alpha-copper(II) orthovanadate was studied in r²SCAN, where its DOS near E$_{F}$ (about ±0.4 eV) equals 0.034 states/eV per atom, its DOS spin polarization near E$_{F}$ equals -23.32 % and its largest atomic spin magnetic moment equals 0.687 μ_B.